DFT results

Compound; Space group; Functional; Remark; net spin moment [μB/atom]
BaB5O4; Pmn21; r²SCAN; -; 0.00
RhV2O5; P1; r²SCAN+U; the magnetic order is undecided; 0.38
Cu3Sb2; P3; r²SCAN+rVV10; -; 0.00
Nb4Mn6BeZn; P-3m1; r²SCAN; -; 0.00
CoRu3As8; P2/m; r²SCAN; -; 0.00
Sc3N; R-3m; r²SCAN; -; 0.00
Fe3Ni3Sb4; P-4m2; r²SCAN+rVV10; the magnetic order is undecided; 0.83
NiIrSbO6; P42nm; r²SCAN+U; -; 0.00
MnVF7; C2/m; r²SCAN+U; the magnetic order is undecided; 0.33
AlZrMoS5; Cm; r²SCAN; -; 0.00
TiSi3; P21/m; r²SCAN; -; 0.00
Ti2TcO6; Pbcn; r²SCAN; -; 0.00
TiAgAu2P5; P21/m; r²SCAN+rVV10; -; 0.00
GaGe3N5; P1; r²SCAN; -; 0.00
Ho2(SO4)3; P2/c; r²SCAN+rVV10; 4f moments left out; 0.00
Mn4Rh3Pt; I4/mmm; r²SCAN+rVV10; -; 0.00